With PBEsol, we obtain for a neutral O vacancy (site 2 of 3) in NbTi3O8 (C2/m) (36-atom cell, from the pure elements) a ΔEf of 5.25 eV.

With mTASK, we obtain for an atomically thin sheet of monoclinic Sb6Se2Te7 (Cm) (1 layer) (remark: doubtful) a VBM depth below vacuum of 4.79 eV.